Task: estimate the optB86b-vdW result for ordered IrIn0.5Ga0.5 in P4/mmm, no. 123.
Answer: heat of formation -0.24 eV per atom

Q: What does optPBE-vdW give for RhNiCu2 in Pmm2?
A: The heat of formation is 0.05 eV per atom.

Task: estimate the r²SCAN result for ordered Al0.8Ga0.2As in Imm2, no. 44.
Answer: heat of formation -0.60 eV per atom

Q: What does DFT-LDA give for Pd3ZrB in Pm-3m, no. 221?
A: The heat of formation is -0.35 eV per atom.

Task: estimate the HSE result for spinel Sc2MgSe4.
Answer: heat of formation -1.82 eV per atom

Task: estimate the r²SCAN+D3(BJ) result for Sb2SeSTe in Cc, no. 9 (remark: doubtful: it includes the strain energy of another functional's geometry).
Answer: heat of formation -0.18 eV per atom

Q: What does r²SCAN give for Ni6TaHf in P-6m2, no. 187?
A: The heat of formation is -0.41 eV per atom.

Q: What does r²SCAN give for Y3Ca in P-6m2, no. 187?
A: The heat of formation is 0.05 eV per atom.

Task: estimate the r²SCAN result for AgLaRu2Ge2 in P4mm.
Answer: heat of formation -0.47 eV per atom

Q: What does MACE-MPA-0+D3(BJ) (machine-learned potential) give for Mg2CdZnO4 in I-42m?
A: The heat of formation is -2.09 eV per atom.

Q: What does PET-OMat-S (machine-learned potential) give for Cr5W3 in P4/mmm, no. 123?
A: The heat of formation is 0.06 eV per atom.

Task: estimate the RPA@r²SCAN result for NbW2C2 in R-3m.
Answer: heat of formation -0.25 eV per atom

Task: estimate the r²SCAN+SOC result for Zn2Ba3P4 in C2/m, no. 12.
Answer: heat of formation -1.02 eV per atom

Q: What does SevenNet-l3i5 (machine-learned potential) give for Ni2TaMg in P4/mmm, no. 123?
A: The heat of formation is -0.24 eV per atom.

Task: estimate the DFT-LDA result for Pb2Cd2SeTe3 in Pm (remark: doubtful: it includes the strain energy of another functional's geometry).
Answer: heat of formation -0.29 eV per atom

Task: estimate the GGA-PBEsol result for Fe6La3SiGe2 in C2/m, no. 12 (remark: doubtful: it relaxed to a cell whose proportions differ from the given one's by over 8%).
Answer: heat of formation -0.32 eV per atom